{"compound": "densified a-SiO2", "system": "one HCl molecule, at one cell's lowest site, centred 2.9 Å from the nearest atom of the undisturbed glass, closest contact H to O 2.03 Å, at rest", "method": "r²SCAN+rVV10", "remark": "the glass is a bond-switching model; for the intact gas, which may also react with the glass", "harmonic wavenumber of the guest with the glass held still (highest mode) [cm-1]": 2800, "harmonic wavenumber of the guest with the glass held still (2nd highest mode) [cm-1]": 390, "harmonic wavenumber of the guest with the glass held still (3rd highest mode) [cm-1]": 340, "harmonic wavenumber of the guest with the glass held still (4th highest mode) [cm-1]": 130, "harmonic wavenumber of the guest with the glass held still (5th highest mode) [cm-1]": 90, "harmonic wavenumber of the guest with the glass held still (6th highest mode) [cm-1]": 70}